Simulation summary

We ran r2SCAN meta-GGA on the neutral cesium vacancy in cesium aluminum fluoride (CsAlF4) (P-62m, No. 189) (Cs-rich) and found that its formation energy of the unrelaxed defect is 7.73 eV and its total magnetic moment change ΔM is 1 Bohr magnetons.

We ran r2SCAN meta-GGA on the neutral selenium vacancy in Zn8Se7S (F-43m, No. 216) (under Se-rich growth conditions, 4a site at x = 0, y = 0, z = 0) and found that its formation energy of the unrelaxed defect is 4.54 eV and its total magnetic moment change ΔM is 0.0 Bohr magnetons.

We ran r²SCAN+rVV10 on the neutral sulfur vacancy in tungsten molybdenum sulfide (WMoS4) (P-6m2, No. 187) (at (0, 0, 0.38), Wyckoff 2g, in the S-rich regime) and found that its formation energy of the unrelaxed defect is 3.27 eV and its total magnetic moment change ΔM is 0.0 Bohr magnetons.

We ran r2SCAN meta-GGA on the neutral cobalt vacancy in CoBaOS (Cmcm, No. 63) (Co-rich) and found that its formation energy of the unrelaxed defect is 2.60 eV and its total magnetic moment change ΔM is 5 Bohr magnetons.

When the neutral phosphorus vacancy in Ca4BiO13P3 (P21/m, No. 11) (2e site (0.03, 0.25, 0.9), under P-rich conditions) is calculated with r2SCAN meta-GGA, the formation energy of the unrelaxed defect is 16.54 eV and the total magnetic moment change ΔM is 1 Bohr magnetons.

When a neutral O vacancy in Zn4OS3 (P-43m) (O-rich) is calculated with r2SCAN meta-GGA, the formation energy of the unrelaxed defect is 4.66 eV and the total magnetic moment change ΔM is 0.0 Bohr magnetons.

When a neutral Al vacancy in Zr3AlC2 MAX phase (P63/mmc) (Al-rich) is calculated with r2SCAN meta-GGA, the formation energy of the unrelaxed defect is 2.63 eV and the total magnetic moment change ΔM is 0.0 Bohr magnetons.

When a neutral Ba vacancy in Ba2ZnOsO6 (Fm-3m) (Ba-rich) is calculated with r2SCAN meta-GGA, the formation energy of the unrelaxed defect is 7.84 eV and the total magnetic moment change ΔM is -2 Bohr magnetons.

When a neutral Au vacancy in β-Ti3Au (Pm-3n) (Au-rich) is calculated with r2SCAN meta-GGA, the formation energy of the unrelaxed defect is 4.64 eV and the total magnetic moment change ΔM is 0.0 Bohr magnetons.

When a neutral Se vacancy in CuHg2AlSe4 (I-4) (Se-rich) is calculated with r²SCAN+rVV10 (remark: ends as Hg on Se's site beside a vacancy of Hg), the formation energy of the unrelaxed defect is 3.35 eV and the total magnetic moment change ΔM is 0.0 Bohr magnetons.

When the neutral germanium vacancy in Ni4GeSi3 (P21/m, No. 11) (Ge-rich) is calculated with r2SCAN meta-GGA, the formation energy of the unrelaxed defect is 1.67 eV and the total magnetic moment change ΔM is 0.0 Bohr magnetons.

When the neutral arsenic vacancy in chalcopyrite SnCdAs2 (As-rich) is calculated with r²SCAN+rVV10, the formation energy of the unrelaxed defect is 2.46 eV.

We ran r2SCAN meta-GGA on the neutral indium vacancy in In4P6N12S (Cm, No. 8) (under In-rich growth conditions, 2a site at x = 0, y = 0, z = 0) and found that its formation energy of the unrelaxed defect is -0.22 eV and its total magnetic moment change ΔM is 1 Bohr magnetons.

When the neutral silver vacancy in intermetallic LaAgAl (Pnma, No. 62) (Ag-rich) is calculated with r2SCAN meta-GGA (remark: ends as Al on Ag's site beside a vacancy of Al), the formation energy of the unrelaxed defect is 1.70 eV and the total magnetic moment change ΔM is 0.0 Bohr magnetons.

When the neutral tellurium vacancy in cadmium zinc telluride (Cd3ZnTe4) (P-43m, No. 215) (Te-rich) is calculated with r²SCAN+rVV10, the formation energy of the unrelaxed defect is 3.98 eV and the total magnetic moment change ΔM is 0.0 Bohr magnetons.

We ran r2SCAN meta-GGA on the neutral aluminum vacancy in gallium aluminum phosphide (Ga3AlP4) (P-43m, No. 215) (Al-rich) and found that its formation energy of the unrelaxed defect is 5.51 eV.